Simulation summary

PBEsol at r2SCAN's lattice predicts that C on Si's site next to N on C's site in 3C-SiC [F-43m] (3C polytype, charge 0, C3v symmetry) has a mean separation of the defect's carbon atom from 3 neighbouring carbon atoms of 1.553 Å and a mean N–Si distance (defect N to 3 Si neighbours) of 1.782 Å.